First-principles data

Within optB88-vdW//rev-vdW-DF2, Al(CH₃)₃ on the Al/Rh-terminated (110) surface of RhAl at an initial CH₃ coverage of 7.9 nm⁻² (in-plane cell area 1.01 nm²) (remark: the same calculation in rev-vdW-DF2 missed its lab check on clean surfaces; an adsorbed state may be short-lived) is found to have an adsorbate binding energy (negative = attractive) of -0.66 eV.

The germanium-zirconium pair (Ge_Y–Zr_Y) in cubic Y₂O₃ (energetically preferred configuration in each charge state) was studied in DD-r2SCAN (remark: not checked against measurements), where its trap level E_t − E_v (-1/-2) equals 5.95 eV, its pressure coefficient of the (-1/-2) transition level relative to the valence band maximum equals 24 meV/GPa and its pressure coefficient of the energy separation from the (-1/-2) level up to the CBM equals 5 meV/GPa.